DFT results

Zn on Hf's site near the interface of amorphous HfO2 on amorphous InGaZnO4, 1.3 Å into the amorphous HfO2 from interface 2, at a site bonded to 6 O by HISS (remark: one site in one model; shallow levels aren't counted; includes a wider rearrangement of the stack) → equilibrium charge state for EF = E_VBM of a-InGaZnO4 2 e, thermodynamically stable charge state for EF at the a-InGaZnO4 CBM -2 e